SrGeH6 [Fm-3m]
functional: HSE06 hybrid DFT
bulk modulus: 28 GPa

In5Ga3Se8 [P3m1], +1% uniaxial strain along [11-20]
functional: HSE06@PBE
calculated smallest direct gap: 1.026 eV

Ru3CoNi4 [P4/mmm]
functional: OFR2
density of states within about 0.2 eV of the Fermi level: 1.410 states/eV per atom
spin polarisation near the Fermi level: -24.76 %
largest spin moment on one atom: 1.817 μB

WCo4NiSi9 [R3m], -1.2% uniaxial strain along [1-100]
functional: r2SCAN+rVV10
calculated band gap: 0.00 eV

Zn4Si3GeO12 [P-1], at 7.5 GPa
functional: HSE06 hybrid DFT
volume: 8.3 Å³/atom

Co2NiCu [P21/m]
functional: EAM (force field)
shear modulus (Hill average): 68.84 GPa
Young's modulus (Hill average): 181.5 GPa
Poisson's ratio (Hill average): 0.318
longitudinal speed of sound in a polycrystal: 5.395 km/s
transverse speed of sound in a polycrystal: 2.785 km/s
elastic Debye temperature: 414.6 K

K2CdTiO4 [I-4], +2.25% shear strain between [001] and [110]
functional: HSE06 hybrid DFT
remark: doubtful: it relaxed to a cell whose proportions differ from the given one's by over 8%
calculated smallest direct gap: 4.820 eV
hole mass (harmonic mean over directions): 4.641 m_e
energy relative to the unstrained cell: 0.753 meV/atom
shear stress: 0.603 GPa

HgZn2Cd2STe4 [P1], P1 order with 50% unlike pairs
functional: DFT (PBEsol)
formation energy: -0.37 eV/atom

uranium dialuminide [Fd-3m], +3% uniaxial strain along [001], other dimensions held
functional: HISS
magnetic moment: 1.06 μB/atom

Ca4N2HBr [R-3m]
functional: DFT (PBEsol)
electron effective mass: 0.76 m_e

Co5Pd2 [C2/m]
functional: BEEF-vdW
magnetic moment: 1.33 μB/atom

C12H36Br2P4Tc [I-42m]
functional: rVV10
volume: 9.6 Å³/atom

NbCo3Ti2 [P4/mmm]
functional: MACE-MPA-0 (machine-learned potential)
lowest optical phonon at the zone centre (negative if imaginary): 90.01 cm⁻¹

TiW2Mn [P4/nmm], +2.4% biaxial strain in the (001) plane, other dimensions held
functional: vdW-DF
density of states within about 0.2 eV of the Fermi level: 0.614 states/eV per atom

Ni3InSnS2 [R-3m], +1.5% biaxial strain in the (0001) plane
functional: HSE06 hybrid DFT
volume: 16.4 Å³/atom

Hf2Sn3S10 [P-3m1]
functional: r2SCAN+D3(BJ)
lattice constant a: 3.642 Å
lattice constant c: 29.57 Å
density: 5.053 g/cm³
mean distance to the nearest neighbour: 2.554 Å